DFT results

compound	case	method	remark	result
amorphous HfO2 with 6.7 OH per nm²	reaction O-H* + Hf(NMe2)4 → O-Hf(NMe2)3* + HNMe2 (Hf(NMe2)4 = tetrakis(dimethylamido)hafnium) at a full inhibitor layer of chlorotrimethylsilane (bound by SiMe3Cl + H* → SiC3H9* + HCl; 2.5 per nm²), less one molecule per cell,, 1.19 nm² cell, gas at 10 Pa	transition-state theory on rev-vdW-DF2//r²SCAN+rVV10	not checked against measurements; from a constrained structure, not a true saddle; one patch of a glass that a learned potential made; with estimated vibrations	log10 of the net rate per site in s⁻¹ at 150 °C, for this reaction in the absence of competing ones 1.0; log10 of the net rate per site in s⁻¹ at 250 °C, for this reaction in the absence of competing ones -0.2; log10 of the net rate per site in s⁻¹ at 350 °C, for this reaction in the absence of competing ones -1.0
TiN(111) capped by 1 ML O in the next-layer N positions, with one in three O bearing H	reaction Mo(cht)(CO)3 → Mo(cht)(CO)2* + CO (Mo(cht)(CO)3 = tricarbonyl(cycloheptatriene)molybdenum), 0.93 nm² cell, gas at 10 Pa	transition-state theory on optB88-vdW//r²SCAN+rVV10	r2SCAN+rVV10 missed its lab check on sticking probabilities; a higher saddle may lie on the way	log10 of the net rate per site in s⁻¹ at 150 °C, for this reaction in the absence of competing ones -8.7; log10 of the net rate per site in s⁻¹ at 250 °C, for this reaction in the absence of competing ones -7.4; log10 of the net rate per site in s⁻¹ at 350 °C, for this reaction in the absence of competing ones -6.4; log10 of the net rate per site in s⁻¹ at 450 °C, for this reaction in the absence of competing ones -5.7
clean Cu(111)	reaction TaCl5 → TaCl4* + Cl* at a full inhibitor layer of aniline (bound by aniline → C6H6N* + ½ H2; 5.4 per nm²), less one molecule per cell,, 1.48 nm² cell, gas at 10 Pa	transition-state theory on optB88-vdW//r²SCAN+rVV10	not checked against measurements; from a constrained structure, not a true saddle; the product can fall back, so it assumes a further step that takes 1 s; the top may be a constrained point on the way into the layer; with estimated vibrations	log10 of the net rate per site in s⁻¹ at 250 °C, for this reaction in the absence of competing ones -30.0; log10 of the net rate per site in s⁻¹ at 400 °C, for this reaction in the absence of competing ones -26.2; log10 of the net rate per site in s⁻¹ at 550 °C, for this reaction in the absence of competing ones -23.7
methylated amorphous SiO2 with 2.8 Si-CH3/nm² and 1.4 OH/nm² (model of SiOCH)	reaction O-H* + HfCp2Cl2 → O-Hf(C5H5)2Cl* + HCl (HfCp2Cl2 = dichlorobis(cyclopentadienyl)hafnium), 1.45 nm² cell, gas at 10 Pa	transition-state theory on ωB97M-V//r²SCAN+rVV10	r2SCAN+rVV10 missed its lab check on sticking probabilities; one patch of a glass that a learned potential made; the slab may have a lower form	log10 of the net rate per site in s⁻¹ at 150 °C, for this reaction in the absence of competing ones 0.7; log10 of the net rate per site in s⁻¹ at 250 °C, for this reaction in the absence of competing ones 0.1; log10 of the net rate per site in s⁻¹ at 350 °C, for this reaction in the absence of competing ones -0.4; log10 of the net rate per site in s⁻¹ at 450 °C, for this reaction in the absence of competing ones -0.7